Simulation summary

Compound & Case & Theory & Remark & Result \\
\hline
SiON wet-etch step in which HF$_{2}$⁻ cleaves the Si-O bond of the model cluster Si(NH$_{2}$)$_{2}$(OH)-OSiH$_{3}$ in water & with 3 extra explicit water molecules and 1 M etchant, via an associative route other than the lowest route identified & LC-ωPBE-D3(BJ)/SMD//B3LYP-D4 & this method missed its lab check & Gibbs free energy barrier at 25 °C (largest rise from the reactants or any preceding minimum) 81.6 kJ mol⁻¹ \\
wet-etch step in which liquid water breaks the SiF$_{2}$-Si bond on a Si(100)-like edge of the H-capped Si10 cage & neat H₂O, associative path, 3 added explicit H₂O & LC-ωPBE-D3(BJ)/SMD//B3LYP-D4 & this method missed its lab check & Gibbs free energy barrier at 25 °C (largest rise from the reactants or any preceding minimum) 70.8 kJ mol⁻¹; log10 of the per-bond transition state theory rate in s⁻¹ at 25 °C in pure H2O 0.4 \\
aqueous Si(GeH$_{3}$)F$_{2}$-GeH$_{3}$ + F⁻ reaction (Si–Ge cleavage, SiGe cluster model) & associative attack at 1 molar etchant, with 3 more water molecules included explicitly & PBE0-D3(BJ)/SMD//B3LYP-D4 & this method missed its lab check; ωB97M-V's barriers for Ge and SiGe are far above those from measured etch rates & Gibbs free energy barrier at 25 °C (largest rise from the reactants or any preceding minimum) 47.6 kJ mol⁻¹; log10 of the Eyring rate constant per bond (s⁻¹) at 25 °C and 1 M etchant 4.4 \\
Y-O bond breaking by HF(aq) in Y$_{2}$O$_{3}$ modeled as an YCl$_{2}$(H$_{2}$O)-OY(OH)$_{2}$(H$_{2}$O) cluster & 3 additional explicit water molecules, 1 M etchant, alternative to the lowest pathway found, incoming group binds to the metal first & LC-ωPBE-D3(BJ)/SMD//B3LYP-D4 & this method missed its lab check; the metal has fewer neighbors than in many solids, so may react far more easily than its film; the metal may hold too few waters; ωB97M-V's barriers on metals are below measured ones; forms with a further bridge, which can be much lower, were left out & Gibbs free energy barrier at 25 °C (largest rise from the reactants or any preceding minimum) 46.2 kJ mol⁻¹ \\
the aqueous cleavage of the B-O bond of B(OH)2-OSi(OH)3 (a cluster model of borosilicate glass) by H3PO4 & 3 further explicit waters, etchant at 1 mol/L, an alternative to the lowest path found, associative path & PBE0-D3(BJ)/SMD//B3LYP-D4 & this method missed its lab check & Gibbs free energy barrier at 25 °C (largest rise from the reactants or any preceding minimum) 49.1 kJ mol⁻¹ \\
aqueous cleavage of the Si-O bond of Si(OH)2-O in the ring Si(OH)2O(Si(OH)2O) (a cluster model of strained SiO2) by HF & associative attack at 1 molar etchant, with 3 more water molecules included explicitly & LC-ωPBE-D3(BJ)/SMD//B3LYP-D4 & this method missed its lab check & Gibbs free energy barrier at 25 °C (largest rise from the reactants or any preceding minimum) 28.2 kJ mol⁻¹; log10 of the Eyring rate constant per bond (s⁻¹) at 25 °C and 1 M etchant 7.8 \\
the aqueous cleavage of the Ga-P bond of Ga(OH)2(H2O)-PH2 (a cluster model of GaP) by acid hydrolysis with H3O⁺ & 3 further explicit waters, etchant at 1 mol/L, hydrolysis & DLPNO-CCSD(T)/CBS//B3LYP-D4 plus ωB97M-V/SMD solvation & this method missed its lab check; the metal has fewer neighbors than in many solids, so may react far more easily than its film; the metal may hold too few waters; ωB97M-V's barriers on metals are below measured ones & Gibbs free energy barrier at 25 °C (largest rise from the reactants or any preceding minimum) 67.1 kJ mol⁻¹; log10 of the Eyring rate constant per bond (s⁻¹) at 25 °C and 1 M etchant 1.0 \\
H$_{3}$PO$_{4}$-mediated Si–N bond cleavage in the Si(NH$_{2}$)F$_{2}$-NHSiH$_{3}$ cluster model of SiN_x in water & associative attack at 1 molar etchant, with 3 more water molecules included explicitly & ωB97M-V/C-PCM//B3LYP-D4 & this method missed its lab check; probably overstates the barrier, as another protonated group would leave first; ωB97M-V's Si-N barriers are far below those from measured etch rates & Gibbs free energy barrier at 25 °C (largest rise from the reactants or any preceding minimum) 47.8 kJ mol⁻¹; log10 of the Eyring rate constant per bond (s⁻¹) at 25 °C and 1 M etchant 4.4 \\
Si-O bond cleavage in Si(OH)$_{3}$-OH by HF in aqueous solution & 1 further explicit water, etchant at 1 mol/L, an alternative to the lowest path found, associative path & PBE0-D3(BJ)/SMD//B3LYP-D4 & this method missed its lab check & Gibbs free energy barrier at 25 °C (largest rise from the reactants or any preceding minimum) 82.3 kJ mol⁻¹ \\
Si–F bond cleavage in SiF$_{3}$-F by NH$_{3}$ in aqueous solution & with 3 extra explicit water molecules and 1 M etchant, via an associative route other than the lowest route identified & r2SCAN-D4/SMD//B3LYP-D4 & this method missed its lab check; rough, as a constrained structure stands in for a saddle & Gibbs free energy barrier at 25 °C (largest rise from the reactants or any preceding minimum) 73.8 kJ mol⁻¹ \\
aqueous cleavage of the P-O bond of PO(OH)2-OSi(OH)3 (a cluster model of phosphosilicate glass) by F⁻ & associative attack at 1 molar etchant, with 3 more water molecules included explicitly & ωB97M-V/C-PCM//B3LYP-D4 & this method missed its lab check & Gibbs free energy barrier at 25 °C (largest rise from the reactants or any preceding minimum) 110.4 kJ mol⁻¹; log10 of the Eyring rate constant per bond (s⁻¹) at 25 °C and 1 M etchant -6.6 \\
oxidation of the Al–Sb bond in the AlSb cluster model Al(OH)$_{2}$(H$_{2}$O)-SbH$_{2}$ by Br$_{2}$ in aqueous solution & microsolvated by 3 additional waters, 1 mol/L etchant, concerted oxidation & PBE0-D3(BJ)/SMD//B3LYP-D4 & this method missed its lab check; the metal has fewer neighbors than in many solids, so may react far more easily than its film; the metal may hold too few waters; ωB97M-V's barriers on metals are below measured ones & Gibbs free energy barrier at 25 °C (largest rise from the reactants or any preceding minimum) 32.3 kJ mol⁻¹; log10 of the Eyring rate constant per bond (s⁻¹) at 25 °C and 1 M etchant 7.1 \\
the aqueous cleavage of the Si-N bond of Si(CH3)2(NH2)-NHSiH3 (a cluster model of SiCN) by water (helped by H3PO4) & 3 further explicit waters, etchant at 1 mol/L, an alternative to the lowest path found, associative path & ωB97M-V/C-PCM//B3LYP-D4 & this method missed its lab check; ωB97M-V's Si-N barriers are far below those from measured etch rates & Gibbs free energy barrier at 25 °C (largest rise from the reactants or any preceding minimum) 54.1 kJ mol⁻¹ \\
Ge-Si cleavage by aqueous HO$_{2}$⁻ (O-O bond preserved) in a GeH$_{2}$(SiH$_{3}$)-SiH$_{3}$ cluster representing SiGe & direct reaction in 1 M etchant without forming an adduct, 3 extra explicit solvent waters & ωB97M-V/SMD//B3LYP-D4 & this method missed its lab check; rough, as its top isn't a saddle; ωB97M-V's barriers for Ge and SiGe are far above those from measured etch rates & Gibbs free energy barrier at 25 °C (largest rise from the reactants or any preceding minimum) 118.7 kJ mol⁻¹; log10 of the Eyring rate constant per bond (s⁻¹) at 25 °C and 1 M etchant -8.0; log k$_{2}$ (Eyring, per bond, k$_{2}$ in M⁻¹ s⁻¹, 25 °C, infinite dilution) -8.0 \\
H$_{3}$PO$_{4}$-assisted Si(NHSiH$_{3}$)(OH)$_{2}$-NHSiH$_{3}$ + H2O reaction (aqueous Si–N cleavage, silicon nitride cluster model) & associative attack at 1 molar etchant, with 3 more water molecules included explicitly & ωB97M-V/C-PCM//B3LYP-D4 & this method missed its lab check; ωB97M-V's Si-N barriers are far below those from measured etch rates & Gibbs free energy of activation ΔG‡ at 25 °C for the greatest climb from the reactants or any previously reached minimum (whether or not on the path) 55.9 kJ mol⁻¹; log10 of the Eyring rate constant per bond (s⁻¹) at 25 °C and 1 M etchant 3.0 \\
cleavage of the Zn–O bond of the Zn(OH)(H$_{2}$O)$_{2}$–OZn(OH)(H$_{2}$O)$_{2}$ cluster by H$_{3}$PO$_{4}$ in aqueous solution (model of In, Ga, Zn or Sn oxide, e.g. IGZO or ITO) & 3 extra explicit H2O, [etchant] = 1 M, incoming ligand coordinates to the metal first & PBE0-D3(BJ)/SMD//B3LYP-D4 & this method missed its lab check; the metal has fewer neighbors than in many solids, so may react far more easily than its film; the metal may hold too few waters; ωB97M-V's barriers on metals are below measured ones; forms with a further bridge, which can be much lower, were left out & Gibbs free energy barrier at 25 °C (largest rise from the reactants or any preceding minimum) 21.7 kJ mol⁻¹; log10 of the Eyring rate constant per bond (s⁻¹) at 25 °C and 1 M etchant 9.0 \\